Calculated properties

gaseous InMe(NCO), name: (isocyanato)(methyl)indium; ωB97M-V//ωB97X-D3(BJ); In 5s share of the extra electron's orbital in the relaxed anion 34 %; In 5p share of the extra electron's orbital in the relaxed anion 26 %; C 2p share of the extra electron's orbital in the relaxed anion 25 %; share of the extra electron's orbital in the relaxed anion that lies outside the free atoms' occupied shells 5 %; root-mean-square radius of the extra electron's orbital in the relaxed anion 2.2 Å